We ran DFT (PBEsol) on monoclinic scandium tantalum niobium oxide Sc2TaNbO8 (space group No. 3) and found that its calculated lowest direct bandgap is 3.724 eV. We ran HSE06 hybrid DFT on MoPt2-type VPt2 (space group No. 71) (-2.25% (010) biaxial strain) (remark: without LO-TO splitting) and found that its ω_max(Γ) is 242 1/cm.